Calculated properties

Crystal & Symmetry & Theory & Remark & Energy of mixing from BP and BAs in the P63mc structure [meV/atom] \\
\hline
B2AsP & Pmc21 & r2SCAN+D4 & doubtful: it includes the strain energy of another functional's geometry & 7.848 \\